{"compound": "HfN", "space_group": "Fm-3m", "system": "dissolved V, rich limits set by the pure elements or spontaneous vacancies, ignoring other compounds", "method": "r2SCAN", "remark": "this method missed its lab check", "equilibrium activation energy of diffusion by Hf vacancies, from its most stable site (Hf-rich) [eV]": 4.89, "equilibrium activation energy of diffusion by Hf vacancies, from its most stable site (N-rich) [eV]": 4.01}